Computed values

Sr2CaMoO6 (space group C2/m); PBEsol (remark: without LO-TO splitting); highest optical phonon frequency at Γ: 783 cm⁻¹
B2Al3N3P2 (space group R3m); PET-OMAD-S (machine-learned potential); average volume per atom: 11 Å³/atom